Simulation summary

According to HSE06@PBE, 2H-WTe2 (P6_3/mmc) (remark: doubtful: the step to a band edge, which was taken from another method's bands, may not hold here) has a calculated minimum direct energy gap of 1.442 eV.
According to HSE06@PBE, a two-dimensional crystal of HfSn3S4Se4 (Pm) (1 layer thick) (remark: doubtful) has a conduction band minimum below the vacuum level of 5.5 eV.
According to DFT-PBEsol, the (100) surface plane of lanthanum nickel germanide LaNi2Ge2 (I4/mmm) (8.3 Å thick layer) has a mean nearest-neighbour (NN) spacing of 2.448 Å, a film thickness (nucleus to nucleus) of 6.609 Å and a smallest interatomic separation of 2.317 Å.
According to SevenNet-l3i5 (machine-learned potential), a gold-for-magnesium substitution (Au_Mg) in magnesium vanadium arsenide MgVAs2 (P6_3/mmc) (1 in every 8 substituted) has a substitution energy of 0.0 eV.
According to EAM (force field), TaWMo2 (Fm-3m) has a G_Hill of 112.1 GPa, a Hill-averaged Young's modulus of 293.0 GPa, a single-crystal elastic constant C11 of 396.6 GPa, a single-crystal elastic constant C12 of 182.3 GPa and a single-crystal elastic constant C44 of 115.5 GPa.
According to r²SCAN+SOC, Ge substituting for As in CuAu-ordered Ga2PAs (P-4m2) (1 in 8) has a calculated maximum bandgap in the neighbourhood of the Fermi energy of 1.297 eV and a calculated electronic gap between occupied and empty levels of 0.000 eV. Experiment gives undoped GaP0.5As0.5 (alloy, F-43m) a band gap of 2.05 eV.
At the DFT (LDA) level, the (100) surface plane of TiSiO4 (Cmmm) (12.5 Å thick layer) shows a surface formation energy of 1.1 J/m².
According to SCAN, an oxygen-for-nitrogen substitution (ON) (next to 3 Ta and 3 W) in titanium tantalum tungsten nitride TiTaWN3 (P3m1) (1 in every 12 substituted) (remark: doubtful: it includes the strain energy of another functional's geometry) has a substitution energy of -0.1 eV.
At the DFT-PBEsol level, the (100) surface plane of SiO2 (I4_1/amd) (5.3 Å thick layer) shows a conduction band minimum below the vacuum level of 3.0 eV. In the lab, SiO2 (amorphous) shows an electron affinity of 0.9 eV (298 K).
At the DFT-r2SCAN level, γ-AgI shows an a-axis length of 6.577 Å. In experiments on it, a = 6.473 Å (sphalerite, 298 K).
According to DFT-PBE, neutral fluorine at an interstitial site (F_i) in aluminum gallium arsenide AlGa5As6 (Cm) (36-atom supercell) has a largest displacement magnitude among host-lattice atoms of 0.416 Å.
At the DFT-PBEsol level, a palladium-for-cobalt substitution (PdCo) in Fe3Co intermetallic (P4/mmm) (doped with 25% palladium) shows an electronic density of states near the Fermi level (within about 0.4 eV) of 0.716 states/eV per atom, a spin polarisation near the Fermi level of -26.87 %, a net μ_spin per cell of 36.88 μ_B and a largest atomic spin magnetic moment of 2.721 μ_B.
At the DFT-PBE level, the titanium molybdenum carbide TiMoC (P3m1) shows a softest optical mode frequency at q = 0 (negative if unstable) of 170.9 cm-1.
According to MS2, the (110) surface plane of rock-salt MgO (9.0 Å thick layer) (remark: doubtful: it includes the strain energy of another functional's geometry) has a surface formation energy of 2.4 J/m². Experimentally, MgO (Fm-3m) has a mean surface energy of 1 J/m² (298 K).
According to MACE-MPA-0+D3(BJ) (machine-learned potential), a two-dimensional crystal of SnSSe (P2_1/m) (2 ML) has a cleavage energy of 0.4 J/m².
At the DFT-PBE level, the (10-10) surface plane of niobium manganese germanide NbMnGe (P-62m) (11.0 Å thick layer) shows a calculated electronic band gap of 0.0 eV.
At the DFT-PBEsol level, the (10-10) surface plane of magnesium zinc oxide MgZn5O6 (P31m) (4.9 Å thick layer) shows an ionization energy of 6.2 eV.
At the HSEsol level, the (11-20) surface plane of In2AlPAs2 (P3m1) (8.4 Å thick layer) shows a calculated electronic band gap of 1.9 eV.
According to HSEsol, Ga substituting for Mg (site 2 of 3) in Mg3Cd3SeTe5 (P3m1) (1 in 9) (remark: doubtful) has a calculated maximum bandgap in the neighbourhood of the Fermi energy of 0.971 eV, a net μ_spin per cell of 0.500 μ_B and a largest atomic spin magnetic moment of 0.137 μ_B.
According to optB88-vdW, WGeSi (I4mm) (remark: without LO-TO splitting) has a highest phonon wavenumber at q = 0 (without LO–TO splitting) of 353 cm-1.
According to PET-OMat-S (machine-learned potential), Ta2Nb2CN3 (P3m1) has a single-crystal elastic constant C44 of 175.7 GPa, a Poisson's ratio ν_H in the Hill approximation of 0.240, an aggregate compressional wave velocity V_P of 7.188 km/s, a transverse elastic wave velocity in the polycrystal of 4.204 km/s and a Debye temperature derived from elastic moduli of 620.8 K.
According to DFT-r2SCAN, the (10-10) surface plane of wurtzite AlN (16.2 Å thick layer) has an ionization energy of 5.8 eV. In experiments on AlN (P63mc), the ionisation energy is 9.5 eV (air-exposed epitaxial film, unchanged after sputter and anneal, synchrotron ARUPS).
According to DFT-r2SCAN, neutral silver on the indium site (AgIn) in Ag3In intermetallic (P-3m1) (36-atom supercell) (remark: doubtful) has an electronic density of states near the Fermi level (within about 0.4 eV) of 0.296 states/eV per atom.
At the DFT-PBEsol level, the (110) surface plane of TiMg intermetallic (Pm-3m) (11.8 Å thick layer) shows a surface formation energy of 1.4 J/m².
At the DFT-PBEsol level, the (010) surface plane of BeCd4Se2Te3 (Cm) (4.3 Å thick layer) shows a calculated minimum direct energy gap of 2.138 eV.
At the DFT-r2SCAN level, the (11-20) surface plane of Li5TlIn intermetallic (R3m) (9.1 Å thick layer) shows a vacuum work function of 3.5 eV.
At the AM05 level, the (110) surface of Li3Ag (Fm-3m) (9.1 Å film) shows a vacuum work function of 2.7 eV.
At the DFT-PBEsol level, the (100) surface plane of platinum palladium silicide PtPdSi2 (Pmn2_1) (3.5 Å thick layer) shows a vacuum work function of 4.9 eV.
At the MACE-MPA-0+D3(BJ) (machine-learned potential) level, a niobium-for-tungsten substitution (NbW) (next to 6 S) in WSSe (P-6m2) (1 in every 8 substituted) shows a substitution energy of -0.6 eV.
At the DFT-r2SCAN level, a two-dimensional crystal of ordered Hf0.5Zr0.5SnTe4 shows a vacuum work function of 5.3 eV.
According to PBE+D3, an antimony-for-germanium substitution (SbGe) in ordered Ge0.5Si0.5O2 (I4_1md) (1 in every 6 substituted) has a calculated maximum bandgap in the neighbourhood of the Fermi energy of 1.914 eV and a calculated electronic gap between occupied and empty levels of 0.000 eV.
At the DFT-PBE level, a silver-for-magnesium substitution (AgMg) in magnesium nickel oxide MgNi2O4 (I4_1/a) (1 in every 4 substituted) shows a net μ_spin per cell of 7 μ_B and a largest atomic spin magnetic moment of 0.690 μ_B.